I41/amd ScPO4(110) on P-1 CaGe2O5(10-1) by r2SCAN+rVV10 → work of separation W_sep 1.48 J/m^2, shortest distance across the interface 2.05 Å, dipole potential step across the interface 2.00 eV
F-43m InP(110) on Pmc21 AlInN2(100) [wurtzite (11-20)] by r2SCAN+rVV10 → work of separation W_sep 1.37 J/m^2, shortest distance across the interface 1.73 Å, dipole potential step across the interface 0.72 eV
Au(111) on B-ended TiB2(0001) (aluminium diboride structure) by r2SCAN+rVV10 → work of separation W_sep 3.00 J/m^2, contact angle 0 °, film–substrate separation 2.09 Å
Ti(0001)/Ti2AlC(0001) by r2SCAN+rVV10 → work of separation W_sep 4.40 J/m^2, shortest distance across the interface 2.69 Å, contact potential difference (CPD) -0.14 eV
Ba3Nb2O8(01-12)/Ca2SnO4(010) by r2SCAN+rVV10 → work of separation W_sep 1.45 J/m^2, shortest distance across the interface 2.05 Å, dipole potential step across the interface -1.50 eV
Pt(001) on a HfSiO4(100) substrate by r2SCAN+rVV10 (remark: this method failed a lab check: a work of adhesion's change between two substrates) → work of separation W_sep 1.08 J/m^2, effective work of adhesion min(W_sep, 2γ_metal) 1.08 J/m^2, contact angle 125 °
Ba(110) on a B-terminated ZrB2(0001) substrate by r2SCAN+rVV10 → work of separation W_sep 3.21 J/m^2, effective work of adhesion min(W_sep, 2γ_metal) 0.80 J/m^2, contact angle 0 °, film–substrate separation 2.32 Å
YNbO4(010)/trigonal La2O3(0001) by r2SCAN+rVV10 → work of separation W_sep 1.18 J/m^2, shortest distance across the interface 2.24 Å, dipole potential step across the interface 0.67 eV